{"formula": "antiferroelectric potassium cyanide", "case": "(100) surface, terminated by half a layer of KCN over KCN", "xc": "r2SCAN", "tensile surface stress τ averaged over in-plane directions [N/m]": 0.1}
{"formula": "bixbyite diindium trioxide", "sg": "No. 206", "case": "Mg_In-Sn_In complex", "xc": "HSE06", "remark": "shallow levels aren't counted", "highest stable charge state [e]": 1, "lowest stable net charge [e]": 0}
{"formula": "InGaS3", "sg": "No. 36", "case": "Ga_i, at the allowed chemical potentials that minimize its formation energy", "xc": "r²SCAN+rVV10 with HSE06 band edges", "remark": "further charges may be stable", "formation energy at the VBM for charge state +3 [eV]": -3.41, "formation energy at the VBM for charge state +2 [eV]": -1.48, "formation energy at the VBM for charge state +1 [eV]": -0.21}
{"formula": "CsVO2(SeO3)", "sg": "P21", "case": "(100) surface, ending in Cs over O, O, half a plane of O, V and Se, from the bulk band edges", "xc": "HSE06", "E_vac − E_CBM [eV]": 3.05}